Calculated properties

Crystal & System & Theory & Remark & Equilibrium charge state over the entire bandgap of amorphous InGaZnO$_{4}$ [e] \\
\hline
near-interfacial V_O defect containing 2 added F atoms, a-Al$_{2}$O$_{3}$ on a-InGaZnO$_{4}$ & 5.1 Å deep in a-Al$_{2}$O$_{3}$, measured from interface 2 & HISS & one site in one model; shallow levels aren't counted & 0.00 \\
near-interfacial V_O defect containing 2 added H atoms, a-SiO$_{2}$ on a-InGaZnO$_{4}$ & 2.2 Å deep in a-InGaZnO$_{4}$, measured from interface 1 & DFT-HSE06 & one site in one model; shallow levels aren't counted; the passivant doesn't stay bonded at the defect; includes a wider rearrangement of the stack & 4 \\